Computed values

*C₂H₆ → *C₂H₅ + *H over Ru(0001) was studied in r2SCAN+rVV10//rev-vdW-DF2 (remark: not checked against measurements), where its surface reaction energy ΔE, each adsorbate in its own cell equals -0.44 eV.

the conversion of adsorbed CH₂CH and adsorbed oxygen into adsorbed C₂H₂ and adsorbed OH on Mo(110) was studied in RPBE//rev-vdW-DF2 (remark: not checked against measurements), where its surface reaction energy ΔE, each adsorbate in its own cell equals 0.00 eV.

Within ωB97M-V//r2SCAN+rVV10, the reaction NH2* + ethanedithiol → C2H5S2* + NH3 (ethanedithiol = 1,2-ethanedithiol) on amorphous Si3N4 with 4.3 NH2 and 4.3 NH per nm² (1.16 nm² cell) (remark: not checked against measurements; its edge-sharing tetrahedra may be unusually reactive; one patch of a glass that a learned potential made; the gaseous product is hardly bound there; the slab has a lower form) is found to have a reaction energy with the products still adsorbed, referenced to the separated reactants of 0.12 eV.

the reaction H2O* + Cl* → HCl* + OH* on Si-terminated MnP-type RhSi(011) (axes b < a < c) was studied in r2SCAN+rVV10//rev-vdW-DF2 (remark: not checked against measurements), where its surface reaction energy ΔE, each adsorbate in its own cell equals 0.51 eV.